Ru(0001), with a quarter layer of O in hcp hollows (2×2), surface Ru atom (bonded to 9 Ru, and to C of the adsorbate; 1.2 Å below the adsorbate-free surface's top heavy atom; one of 3 alike) beside reacted hexafluorobutadiene (split into F (on Ru) and C4F5 (on O and Ru)), coverage 0.99 per nm² / RPBE ΔSCF on r2SCAN+rVV10 geometries (remark: its lab check passed, but had no case like this; other products may be lower) / Ru 3d5/2 XPS peak position on a Fermi-referenced binding-energy scale calibrated with one measured line 279.86 eV / XPS chemical shift of Ru 3d5/2 from the substrate component -0.13 eV
reaction Si3H8* + Br* → SiH3SiH2SiH2* + HBr* on Si-terminated Mo3Si(110) / optB88-vdW//rev-vdW-DF2 (remark: the same calculation in rev-vdW-DF2 missed its lab check) / activation energy relative to the separately adsorbed reactants 1.11 eV
Cu2O(100) model of Cu native oxide with 5.6 bridging OH nm⁻² compared with amorphous SiO2 with 4.1 OH nm⁻², initial uptake of MoCl5 after the inhibitor acetic acid (100 Pa; a layer with a one-molecule gap in each cell wherever it stays), p_precursor = 10 Pa / transition-state theory on HSE06-D3(BJ)//r2SCAN+rVV10 (no better than guessing on published processes) (remark: r2SCAN+rVV10 missed its lab check on sticking probabilities; first steps on ideal surfaces, not a film's selectivity; one patch of a glass that a learned potential made; the slab has a lower form; this approach missed its lab check on selectivity; uptake on oxidised Cu may be too high) / log10 of the uptake rate ratio, surface-oxidized Cu versus SiO2, 250 °C 5.5
gas-phase ion-pair formation e⁻ + ZrCp(OH)2 → Zr(OH)2⁺ + Cp⁻ + e⁻ / r2SCAN-D4//ωB97X-D3(BJ) (remark: not checked against measurements) / reaction threshold energy from thermochemistry at 0 K 8.84 eV
gaseous OsCl⁺, quintet, cation of: osmium monochloride / ωB97X-D3(BJ) / Hirshfeld charge on Os 0.88 e / Hirshfeld charge on Cl 0.12 e / Hirshfeld spin population on the Os atom 3.60 / Hirshfeld spin population on the Cl atom 0.40
wurtzite-type GaN with beryllium substituted on 25% and silicon on 25% of the cation sites, stress-free, Ga24Be12Si12N48 SQS supercell, one configuration / r2SCAN+rVV10 / mean BEC of Ga perpendicular to c 2.61 e / average Born effective charge of Ga along the c axis 2.75 e / mean BEC of Be perpendicular to c 1.83 e / average Born effective charge of Be along the c axis 1.89 e / mean BEC of Si perpendicular to c 3.14 e / average Born effective charge of Si along the c axis 3.29 e
m-Hf0.5Zr0.5O2 (-101) slab in vacuum (P21/c, 10 cation layers), interleaved Hf and Zr atomic planes, adsorbate-free / r2SCAN+rVV10 (remark: this method missed its lab check) / interlayer relaxation between cation layers 1 and 2 relative to the bulk (numbered from the surface, averaged over both faces) -9.6 % / interlayer relaxation between cation layers 2 and 3 relative to the bulk (numbered from the surface, averaged over both faces) -1.7 % / interlayer relaxation between cation layers 3 and 4 relative to the bulk (numbered from the surface, averaged over both faces) 1.0 % / interlayer relaxation between cation layers 4 and 5 relative to the bulk (numbered from the surface, averaged over both faces) -0.8 % / interlayer relaxation between cation layers 5 and 6 relative to the bulk (numbered from the surface, averaged over both faces) -0.3 %
amorphous SiO2 after drying, with 1.4 free OH/nm² and exposed, strained Si centers, intact adsorbed MeOH, surface coverage 0.69 nm⁻² / r2SCAN on r2SCAN+rVV10 geometries (remark: one small patch, and a learned potential made the glass; the surface is metastable, as it has a lower form) / E_vac(with adsorbate) − E_vac(without adsorbate) -0.86 eV
hydroxylated α-Al2O3(0001), with 15.3 bridging OH per nm², Si atom (in ClHSi; bonded to H and Cl, and to 2 O of the surface) of the adsorbed product of the step O-H* + O-SiHCl2* → (O)2SiHCl* + HCl (earlier: SiHCl3 binds at O-H and loses Cl as HCl), coverage 0.73 per nm² / PBEsol ΔSCF on r2SCAN+rVV10 geometries (remark: its lab check passed, but had no case like this; the product may have lower forms) / silicon 2p3/2 ionisation energy referred to the adsorbate-free surface's vacuum level after calibration against a single measured line 105.90 eV
gas-phase dissociative ionization e⁻ + ZnMe(GeH3) → ZnMe⁺ + GeH3 + 2 e⁻ / r2SCAN-D4//ωB97X-D3(BJ) (remark: not checked against measurements) / reaction threshold energy from thermochemistry at 0 K 10.24 eV
MoSi2 in I4/mmm, Ta migration by the vacancy mechanism, on Mo's site, paired with a vacancy of Mo / RPBE on r2SCAN geometries (remark: not checked against measurements; may not be converged with the cell's size; a structure wasn't relaxed in its final electronic state) / vacancy–solute binding energy, positive for attraction 0.04 eV
reactant complex (RC) for Si(OCH3)3(CH2CH2CH3) + HOSiH2OSiH2OH → Si(OCH3)2(CH2CH2CH3)(OSiH2OSiH2OH) + CH3OH in the gas phase, singlet; second reactant: a molecular model of a pair of neighbouring silanols; surface modeled: silica / PBE0-D3(BJ)//ωB97X-D3(BJ) (remark: not checked against measurements) / H − H(separated reactants) at 298 K -61.3 kJ mol⁻¹
amorphous InGaZnO4, In atom (neighbours O at 2.09, 2.12, 2.20 and 2.27 Å; H at 1.82 Å; nearest metal Zn at 3.02 Å; 1.82 Å from the defect) at interstitial H (charge -1; as H on metal; nearest metals In at 1.8 Å, In at 2.0 Å, Ga at 2.7 Å, Zn at 2.7 Å and Zn at 3.0 Å) / r2SCAN ΔSCF (remark: not checked against measurements; a learned potential made the glass; usually not the lowest form at this charge; includes a lasting rearrangement of the glass; without the cell's charged background, about 0.2 eV higher per unit of positive charge) / In 3d binding energy relative to the average for indium in the defect-free film 0.21 eV
bare tungsten(110), Mo(CO)6 adsorbed on a full inhibitor layer of trichloro(propyl)silane (bound by Si(nPr)Cl3 → SiC3H7* + 3 Cl*; 1.3 per nm²), at a gas pressure of 10 Pa, in a 1.48 nm² simulation cell / transition-state theory on optB88-vdW//r2SCAN+rVV10 (remark: not checked against measurements; the adsorbed molecule has taken so much charge that it has all but reacted; the inhibitors move aside, over an unknown barrier; with estimated vibrations) / log10 θeq of the intact molecule at 250 °C, neglecting reactions 0.0
diamond cubic Si in Fd-3m, pair made of a single vacancy and Li in an interstitial position (V_Si–Li_i), N↑ − N↓ equivalent to 2 μB at q = -1 and 1 μB at q = -2 / DD-r2SCAN (remark: the spin is unsure; such values missed their lab check) / PL FWHM (0 K, hole capture, initial charge -2) 0.13 eV
hexagonal CdSe, As substitutional on Se (AsSe) / DD-RSH-CAM (remark: spin-orbit coupling matters here, and is left out; a charge may not be stable; an unsure finite-size correction; this method missed its lab check) / charge-state transition level (+5/+3) referenced to the VBM 0.11 eV / charge-state transition level (+5/+3) under the CBM 1.99 eV
MoCl4* → MoCl3* + Cl* on Mo(110) precovered with 6.2 O/nm², supercell area of 1.12 nm² / optB88-vdW//rev-vdW-DF2 (remark: the same calculation in rev-vdW-DF2 missed its lab check on clean surfaces' barriers; the layer rearranges into a higher form than its reference, and a lower one may exist; it may split as it lands) / forward barrier Ea,fwd, referenced to the adsorbed reactant 0.43 eV
the first intermediate in the aqueous cleavage of the Si-N bond of SiH-NH at a corner of the cage Si4(NH)6, whose other corners bear H (a cluster model of silicon nitride) by acid hydrolysis with H3O⁺, 3 further explicit waters, etchant at 1 mol/L, associative path; at this point: adduct / ωB97M-V/SMD//B3LYP-D4 / Wiberg bond index of the Si–N bond to the leaving group 0.74 / charge of the central Si in Knizia's intrinsic atomic orbital scheme 1.46 e / IAO atomic charge on the departing N atom -1.17 e / WBI of the newly formed Si–O bond 0.41
Ni_Si at the Σ3 (111)[1-10] STGB in fluorite-structured NiSi2, substituting on the most compressed Si site, one antisite atom per 0.88 nm² / r²SCAN (remark: not checked against measurements) / segregation energy relative to a substitutional site in bulk NiSi2 (negative = favorable segregation) 1.56 eV
bixbyite In2O3 in Ia-3, vacancy of In, on the In site with 6 O neighbours at a mean 2.18 Å, net spin 1 μB at charge -2 and 0 μB at charge -3, in a metastable form at charge -2 / HSE (remark: one charge is never the lowest (negative U); the host also self-traps holes; such energies were too low in their lab check) / Eem for hole capture at q = -3 (vertical, if radiative) 0.87 eV
one Ni atom on free-standing monolayer h-BN with a 21.8° tilt boundary of pentagons and heptagons, with B-B bonds, where it lands from above / r2SCAN+rVV10 / net Bader charge of Ni -0.18 e / Ni magnetic moment (Hirshfeld) 0.00 μB / net spin moment 0 μB / closest Ni–B distance 1.86 Å
H_O (one H on an O site) in amorphous In-Ga-Zn oxide with In:Ga:Zn = 3:2:1, site average / DD-PBE0 (remark: a learned potential made the glass; not checked against measurements; leaves out sites that trap nothing, so probably too deep for the whole film; some of its traps are shallow in r2SCAN, and may ionise in a larger cell) / charge-state transition level (+1/-1) under the CBM -0.39 eV / energy separation EC − ET for the +1/-1 transition, each charge state having made any downhill hop -0.46 eV
NO adsorbed on bare rutile TiO2(110), coverage 0.87 per nm², intact / ωB97M-V//r2SCAN+rVV10 (remark: not checked against measurements; depends on the slab's thickness) / E_slab+ads − E_slab − E_ads,free -0.49 eV
hydrolysis of the Ga–Sb bond in the GaSb cluster model Ga(OH)2(H2O)-SbH2 by H2O in aqueous solution, hydrolysis pathway, in pure water, 3 extra water molecules treated explicitly / r2SCAN-D4/SMD//B3LYP-D4 (remark: this method missed its lab check; the change with temperature is unreliable; the metal has fewer neighbors than in many solids, so may react far more easily than its film; the metal may hold too few waters; ωB97M-V's barriers on metals are below measured ones) / log₁₀(k_TST/s⁻¹) per bond (pure H₂O, 80 °C) -1.1 / log₁₀(k_TST/s⁻¹) per bond (pure H₂O, 160 °C) 0.4
polar orthorhombic (Pca21) HfO2, (111) film at -3% biaxial strain / DFT-LDA (remark: not checked against measurements) / mean strain-clamped static permittivity, electronic plus ionic 20.0 / static relative permittivity εr along the film normal at constant strain 21.7 / orientationally averaged ε∞ 5.19 / static dielectric tensor component ε11 at fixed strain, with 1 along the long axis a 17.7 / clamped static relative permittivity along b 21.5 / static dielectric constant along the polar c axis at fixed strain 20.6
layer of adsorbed H atoms on Si-terminated ZrSi2(021) (c < a < b setting), supercell area of 0.92 nm² / r2SCAN+rVV10//rev-vdW-DF2 (remark: not checked against measurements; the surface itself rearranges) / mean formation energy per adsorbate at 10.9 per nm², against H2(g) -0.27 eV / mean formation energy per adsorbate at 15.3 per nm², against H2(g) -0.21 eV / mean formation energy per adsorbate at 22.9 per nm², against H2(g) -0.10 eV
interstitial H near the interface of amorphous HfO2 on amorphous SiO2, 0.8 Å into the amorphous SiO2 from interface 1, bonded to 1 O at charge +1, bonded to 1 Hf at charge -1 / HSE (remark: one site in one model) / net magnetic moment (spin only) in charge state +1 0.00 μB / distance from the H atom to its nearest bonded neighbor, O, in the +1 charge state 0.968 Å / IAO charge of the H atom, charge state +1 0.42 e
reaction IrCl(CO)3(g) + e⁻ → IrCl(CO)2⁻(g) + CO(g) / PBE0-D3(BJ)//ωB97X-D3(BJ) (remark: not checked against measurements) / reaction threshold energy from thermochemistry at 0 K -0.51 eV
two-HF pathway for Ti–O cleavage in the Ti(OH)3-OTi(OH)3 model of TiO2 in aqueous solution, via initial addition of the incoming ligand to the metal, 1 M etchant as a preformed complex, 3 added explicit waters / ωB97M-V/C-PCM//B3LYP-D4 (remark: this method missed its lab check; the metal has fewer neighbors than in many solids, so may react far more easily than its film; the metal may hold too few waters; ωB97M-V's barriers on metals are below measured ones; forms with a further bridge, which can be much lower, were left out) / largest free energy barrier at 25 °C measured from the reactants or any preceding minimum 62.4 kJ mol⁻¹ / log10 of the Eyring rate constant per bond (s⁻¹) at 25 °C and 1 M preassociated etchant 1.9
gas-phase dissociation YH(OMe)2 → Y(OMe)2 + H / B2GP-PLYP-D3(BJ)//ωB97X-D3(BJ) (remark: not checked against measurements) / bond dissociation energy D_0 2.80 eV
cleavage of the Sc–O bond by HCl in water for the Sc(OH)F(H2O)-OSc(OH)2(H2O) cluster model of Sc2O3, via initial addition of the incoming ligand to the metal, 1 M etchant as a preformed complex, 3 added explicit waters / LC-ωPBE-D3(BJ)/SMD//B3LYP-D4 (remark: this method missed its lab check; the vibrations don't confirm a saddle; includes the metal's uptake of water; the metal may hold too few waters; forms with a further bridge, which can be much lower, were left out) / ΔG_TS1 relative to the sum of the isolated reactants (Sc–Cl bond making, T = 25 °C) -75.8 kJ mol⁻¹
interstitial H inside the layer in free-standing monolayer InSe / HSE / equilibrium charge state at midgap 1 e / highest thermodynamically stable charge state 1 e / minimum stable defect charge q_min -1 e